DFT results

At the r2SCAN level, Mg4 Ni1 Pt1 S8 in C2/m (-1.6% strain applied along the [100] axis) shows a total energy per atom referenced to zero strain of 1.246 meV atom⁻¹ and an applied uniaxial stress (σ > 0 for tension) of -1.240 GPa. According to r2SCAN, Mo2 Nb1 O8 V1 in P2/m (biaxially strained by +0.5% in the (100) plane) has a d$_{max}$ from O to its first coordination shell of 2.046 angstrom and a lattice strain perpendicular to the (100) planes of -0.574 %. At the r2SCAN+D4 level, C$_{16}$H$_{2}$Br$_{2}$F$_{10}$N$_{4}$ in P$\bar{1}$ (remark: doubtful) shows a directionally averaged hole effective mass (harmonic mean) of 2.525 m₀. At the r2SCAN level, Mn5 Sc4 W1 in P4/mmm (remark: doubtful: the cells may be in different spin or electronic states, so their differences needn't come from the stated change) shows a second-order elastic constant C$_{44}$ of 59.31 GPa.